Calculated properties

rhombohedral Ba2SrCaBi2Br2 (R3m)
functional: HSE06
remark: doubtful: it includes the strain energy of another functional's geometry
E_mix (ref. BaCaBiBr and BaSrBiBr, both R-3m): 5.500 meV atom⁻¹